Simulation summary

According to r²SCAN+rVV10, orthorhombic ScGe2VSe6 (No. 22) has a D_calc of 4.96 g/cm3, an E_coh of 4.15 eV/atom and a total DOS at the Fermi energy of 0.238 per eV per atom.
According to r²SCAN+rVV10, tetragonal Bi2MnO4 (No. 135) has a D_calc of 7.80 g/cm3, an energy above the lowest-energy combination of other phases of 99 meV atom⁻¹ and an E_coh of 4.34 eV/atom.
At the HSEsol level, Sr5Sc12TeSe24 (P-1) shows a D_calc of 4.48 g/cm3 and an energy above the lowest-energy combination of other phases of 59 meV atom⁻¹.
According to r2SCAN, hexagonal HfMo2In2C2 (No. 194) has a D_calc of 9.67 g/cm3, an energy above the lowest-energy combination of other phases of 25 meV atom⁻¹, an E_coh of 5.74 eV/atom and a total DOS at the Fermi energy of 0.45 per eV per atom.
According to r2SCAN, orthorhombic La2SmO3I3 (No. 67) has a D_calc of 5.85 g/cm3 and an energy above the lowest-energy combination of other phases of 4 meV atom⁻¹.
At the r²SCAN+rVV10 level, TaNb2Bi (P4/nmm) shows a D_calc of 11.34 g/cm3, an energy above the lowest-energy combination of other phases of 41 meV atom⁻¹, an E_coh of 6.12 eV/atom and a total DOS at the Fermi energy of 0.70 per eV per atom.
At the r2SCAN level, tetragonal HeBa4Sc4O10 (No. 123) shows a D_calc of 5.21 g/cm3 and an E_coh of 5.97 eV/atom.
At the r²SCAN+rVV10 level, trigonal thorium ditelluride (No. 164) shows a D_calc of 6.74 g/cm3, an energy above the lowest-energy combination of other phases of 79 meV atom⁻¹ and an E_coh of 5.13 eV/atom.